[PBEsol+DMFT] CrPt7 (P-1): largest local d moment surviving at long times in the paramagnet = 2.623 μB, largest instantaneous d-shell magnetic moment = 3.148 μB
[PBEsol+DMFT] Ta4MoC4 (I4/m), (100) surface, 3.5 Å thick film: largest local d moment surviving at long times in the paramagnet = 1.257 μB, largest instantaneous d-shell magnetic moment = 2.117 μB
[PBEsol+DMFT] Ti2Cu3Al (Cmmm): largest local d moment surviving at long times in the paramagnet = 0.437 μB, largest instantaneous d-shell magnetic moment = 1.713 μB, QP mass enhancement = 1.366
[PBEsol+DMFT] YNiAl3 (Pnma), (001) surface, 5.3 Å thick film: largest local d moment surviving at long times in the paramagnet = 0.030 μB, largest instantaneous d-shell magnetic moment = 0.928 μB, QP mass enhancement = 1.048